Q: What does r²SCAN+U and HSE06 give for Ba2TaMoO6 (space group Fm-3m)?
A: The static dielectric constant is 20.7.

Q: What does PBEsol+SOC give for hexagonal SnPt2Y (space group P63/mmc)?
A: The superconducting temperature at other mu star (0.10) is 0.12 K and the superconducting temperature at other mu star (0.16) is 0.00 K.

Task: estimate the r²SCAN+rVV10 result for orthorhombic MgCaSrSbAs (space group Cmc21).
Answer: mean phonon frequency (Sr) 98 cm-1, mean phonon frequency (Ca) 172 cm-1, mean phonon frequency (Mg) 236 cm-1, mean phonon frequency (Sb) 103 cm-1 and mean phonon frequency (As) 135 cm-1

Q: What does r²SCAN+SOC give for monoclinic CuGeSiP3 (space group Cm) (remark: The undoped crystal's own electrons and holes change the coefficient by 10 μV/K or more up to 10²⁰ per cm³ at 300 K, up to 10²⁰ at 600 K and up to 10²⁰ at 900 K, and the second set's often at heavier doping and lower temperature too. Those values, of which some even have their sign reversed, hang on the overlap, and on giving electrons and holes the same relaxation time. r2SCAN can close a real gap. HSE06 gives these bands a gap of 0.37 eV)?
A: The undoped Seebeck coefficient (best conducting, 300 K) is -5 μV/K, the undoped Seebeck coefficient (best conducting, 600 K) is -17 μV/K, the undoped Seebeck coefficient (best conducting, 900 K) is -27 μV/K, the undoped Seebeck coefficient (second, 300 K) is -83 μV/K, the undoped Seebeck coefficient (second, 600 K) is -51 μV/K and the undoped Seebeck coefficient (second, 900 K) is -36 μV/K.

Q: What does r2SCAN meta-GGA give for tetragonal AgSrTeF (space group P4/nmm)?
A: The electron Frohlich coupling is 1.25, the electron polaron binding is 32 meV, the electron polaron mass is 0.32 m_e and the mean longitudinal polar phonon is 25 meV.

Q: What does HSE06+SOC give for antiperovskite rubidium auride oxide?
A: The undoped Seebeck coefficient (600 K) is -427 μV/K and the undoped Seebeck coefficient (900 K) is -288 μV/K.

Task: estimate the r2SCAN meta-GGA result for YNi2Ge2 (space group I4/mmm).
Answer: superconducting gap 0.071 meV, London penetration depth 48 nm, coherence length 1100 nm, Sommerfeld coefficient with phonon enhancement 9.5 mJ/(K² mol of formula units), states of both spins at Fermi level 0.56 per eV per atom and plasma energy 4.9 eV

Task: estimate the r²SCAN+SOC result for holes in orthorhombic MoP2 (molybdenum diphosphide) (space group Cmc21) (remark: The undoped crystal's own electrons and holes change the coefficient by 10 μV/K or more up to 10²¹ per cm³ at 300 K, up to 10²¹ at 600 K and up to 10²¹ at 900 K, and the second set's often at heavier doping and lower temperature too. Those values, of which some even have their sign reversed, hang on the overlap, and on giving electrons and holes the same relaxation time. r2SCAN can close a real gap. HSE06 gives these bands no gap).
Answer: Seebeck coefficient at 900 K (doping 1e+18 per cm³) -4 μV/K, Seebeck coefficient at 900 K (doping 1e+19 per cm³) -3 μV/K, Seebeck coefficient at 900 K (doping 1e+20 per cm³) -3 μV/K and Seebeck coefficient at 900 K (doping 1e+21 per cm³) 1 μV/K

Q: What does r²SCAN and HSE06 give for CuTi2O2(PO4)2 (space group P21/c)?
A: The electronic permittivity is 3.59, the ionic permittivity is 7.42, the refractive index is 1.90, the birefringence is 0.148, the reflectance below the gap is 0.096 and the electronic polarisability is 19.5 Å³ per formula unit.

Q: What does r2SCAN meta-GGA give for hexagonal Al2AuCuO4 (space group P-6m2) (at 300 K)?
A: The median free path (heat carriers) is 41 nm, the median speed (heat carriers) is 3.9 km/s and the median lifetime (heat carriers) is 11 ps.

Task: estimate the r²SCAN and r²SCAN+rVV10 result for rhombohedral Ag3K3As2 (space group R-3m).
Answer: static dielectric constant 11.8

Q: What does r²SCAN+U give for orthorhombic Na2CaVO9P2 (space group Pnma) (at 600 K)?
A: The cubic forces at classical thermal displacements percent of harmonic is 21, the four phonon percent of heat carrying phonons scattering is 16 and the tunnelling percent of conductivity is 51.